1. Au3Co2Hf3 (P-62m): DFT-r2SCAN bulk modulus 161 GPa
2. Pt3Au5 (P2/m): DFT-r2SCAN states at the Fermi level 0.39 per eV per atom
3. MgCuLaSe3 (P2_1/m): DFT-r2SCAN nearest neighbours (Cu–Se) 2.46 Å, nearest neighbours (Mg–Se) 2.67 Å, nearest neighbours (La–Se) 3.02 Å
4. InHfFe2 (Pmma): DFT-r2SCAN calculated band gap with spin-orbit coupling 0.00 eV
5. Mo6W3Nb (P2_1/m): DFT-r2SCAN states at the Fermi level 0.51 per eV per atom
6. TaSb3O8 (Pc): DFT-HSE06 calculated band gap 3.51 eV
7. Sn2HgAs2 (R-3m): r²SCAN+rVV10 reflectance (450 nm) 68 %, reflectance (550 nm) 62 %, reflectance (633 nm) 50 %, reflectance (650 nm) 48 %
8. Th2CeSr3P6 (C2/m): r²SCAN+rVV10 electrons per atom (filled shells, Ce 5d) 2.2, electrons per atom (filled shells, Ce 4f) 1.0, band centre from the valence band top (filled shells, Ce 4f) -0.52 eV, electrons per atom (filled shells, Th 6d) 2.5, electrons per atom (filled shells, Th 5f) 0.5, band centre from the valence band top (filled shells, Th 5f) -0.80 eV
9. Ca4OCl6 (P6_3mc): DFT-r2SCAN elastic constant (C11) 70.5 GPa, elastic constant (C12) 35.3 GPa, elastic constant (C13) 28.0 GPa, elastic constant (C33) 78.0 GPa, elastic constant (C44) 17.1 GPa
10. CuPt4Sc5 (P4/mmm): DFT-r2SCAN plasma frequency 5.64 eV, rms Fermi velocity 6.28 ×10⁵ m/s, resistivity times mean free path 10.3 ×10⁻¹⁶ Ω m², lowest plasma frequency 3.30 eV, highest plasma frequency 6.51 eV, resistivity times mean free path along best axis 7.99 ×10⁻¹⁶ Ω m²
11. thulium aluminum borate (R32): DFT-r2SCAN (remark: 4f levels left out) gap slope with pressure 11.2 meV/GPa, calculated gap slope with log volume -2.24 eV, calculated least direct gap slope with log volume -2.22 eV, hydrostatic bulk modulus 200 GPa
12. Al3FeSc2 (P6_3/mmc): DFT-r2SCAN log moment slope with log volume 0.99, hydrostatic bulk modulus 96.6 GPa
13. CuZr5Sb3 (P6_3/mcm): DFT-r2SCAN states at Fermi level with spin-orbit coupling 0.48 per eV per atom
14. KTl2CeBr6 (P21/c): r²SCAN+U calculated least direct gap 2.15 eV, calculated band gap with spin-orbit coupling 2.06 eV
15. rhombohedral bismuth ferrite (R3c): r²SCAN+U largest spin moment within a sphere 3.89 μB, mean spin splitting in the top 1 eV of filled states 0.052 eV, mean spin splitting in the bottom 1 eV of empty states 0.010 eV, best other order less best altermagnet 59 meV per magnetic atom; vs expt.: ordered moment 3.7 μB (perovskite, for Fe, neutron diffraction)
16. Au4PtIr3La8 (R-3m): DFT-r2SCAN nearest neighbours (La–Ir) 2.90 Å, nearest neighbours (La–Pt) 2.97 Å, nearest neighbours (La–Au) 3.13 Å